Computed values

1. Pt5InP (P4/mmm, #123), +0.75% biaxial strain in the (001) plane: PBEsol cell volume per atom 15.7 Å3/atom